formula	space group	system	experimental value	method	remark	result
MnFeCo₂	Immm	-	-	GGA-PBE	-	average volume per atom 11.6 Å³/atom
Sc₂TiSiO₇ (010) surface	Cm	13.0 Å thin film	-	GGA-PBEsol	-	calculated energy gap 3.79 eV
HfVNiSi₂ (100) surface	I-4m2	7.5 Å thin film	-	GGA-PBEsol	-	average nearest-neighbour interatomic distance 2.409 Å; height difference between the highest and lowest nuclei in the film 5.932 Å; shortest interatomic contact 2.274 Å
ScSbSeTe2	R3m	-	-	r²SCAN+D3(BJ)	-	average volume per atom 29.2 Å³/atom
CdZn₂S₃	P3m1	Sb_Cd, sublattice concentration 1/4	-	r²SCAN	-	total spin magnetic moment of the cell 0.998 μB; largest local magnetic moment (spin contribution) 0.252 μB
alpha-cristobalite silica (100) surface	-	7.5 Å thin film	SiO2 (amorphous): ionisation energy = 9.4 eV	r²SCAN+rVV10	-	ionisation energy 8.12 eV
YNi2B2C	I4/mmm	(100) surface, 3.5 Å film	-	RPBE	-	work function 3.82 eV
Zr2SiGe	Pmn21	-	-	PET-MAD-S 1.6 (machine-learned potential)	-	minimum optical phonon frequency ω_min at the Γ point (imaginary modes negative) 117.5 cm⁻¹
TiNbW₂Al₁₂	I4/mmm	-	-	PET-OMat-S (machine-learned potential)	-	GH 79.41 GPa; VRH-averaged elastic modulus E 197.6 GPa; highest Gamma-point phonon wavenumber of the calculated cell 410.4 cm⁻¹; alloy formation enthalpy from the P4/mmm parent compounds TiWAl₆ and NbWAl₆ -1.175 meV per atom
MgZn7O8	Amm2	N substituting for O (site 3 of 5), 12.5% N	-	RPBE	-	calculated E_LUMO − E_HOMO 0.000 eV
ordered Sn₀.₅Si₀.₅O₂ (110) surface	C222₁	15.3 Å thin film	-	PW91	-	ionisation energy 8.30 eV
WSeTe	Imm2	2D sheet, 2 layers thick	-	optB86b-vdW	-	ionisation energy 4.94 eV
Sb₂S₃ (antimony trisulfide)	-	2D sheet	-	RPBE	-	ionisation energy 5.42 eV
O3-NaTiO2	R-3m	Hf substituting for Ti, 25% Hf	-	GGA-PBE	-	a-axis lattice constant 3.046 Å; cell length c 16.72 Å; doped-site bond distance d_avg, averaged over the 6 nearest neighbours 2.123 Å; volume change per atom 3.980 %
Mn₂ZnAl	P4/mmm	-	-	GGA-PBEsol	without LO-TO splitting	top zone-centre optical mode 319 cm⁻¹
LiC₆	Cmmm	-	-	GGA-PBE	-	a-axis lattice constant 4.326 Å; b-axis lattice constant 7.494 Å; cell length c 3.747 Å
Ta₂O₅ (tantalum pentoxide)	Cmmm	(110) surface plane, 11.0 Å thin film	Ta2O5 (phase not stated): electron affinity = 3.3 eV	GGA-PBEsol	-	CBM depth below vacuum 4.13 eV
NaSrAs	P-62m	Te substituting for As (next to 6 Na and 3 Sr), 1 in 9	-	rev-vdW-DF2	doubtful: it includes the strain energy of another functional's geometry	substitution energy E_sub 0.30 eV
Nb₂CN	Imm2	neutral V_N, relative to the pure elements, supercell of 32 atoms	-	r²SCAN	doubtful: it includes the strain energy of another functional's geometry	formation enthalpy 3.60 eV
HfZr₂TiO₈ (010) surface	Cmmm	10.3 Å thin film	-	GGA-PBE	-	calculated energy gap 1.54 eV
Sr₃Zn₆Sb₂As₄	C2/m	-	-	GGA-PBEsol	-	average distance d_avg from Sb to the 4 nearest atoms 2.700 Å; average distance d_avg from As to the 4 nearest atoms 2.544 Å
SnGe3O8	Pmmm	-	-	MACE-MPA-0 (machine-learned potential)	-	average volume per atom 10.5 Å³/atom
Mg₃ZnSi₄N₈	R-3m	-	-	SevenNet-l3i5 (machine-learned potential)	-	GH 120.0 GPa; VRH-averaged elastic modulus E 304.5 GPa; C11 465.4 GPa; C12 173.7 GPa; C13 65.22 GPa; C33 448.6 GPa
hexagonal pentatantalum trisilicide	P6₃/mcm	neutral V_Ta (8-fold site), 32-site supercell, μ_Ta at the Ta-rich limit	-	PET-OMat-S (machine-learned potential)	-	formation enthalpy 1.35 eV